First-principles data

With rev-vdW-DF2, we obtain for the reaction IrCl(CO)3* + H* → Ir(CO)3* + HCl* on Al/Ir-terminated IrAl(110) precovered with 7.8 H per nm² (1.02 nm² cell) (remark: this method missed its lab check on clean surfaces' barriers; a bond is so stretched that an adsorbate may be little more than its pieces; an adsorbed state may be short-lived; the layer rearranges into a higher form than its reference, and a lower one may exist) an Ea relative to separately adsorbed reactants of 1.25 eV.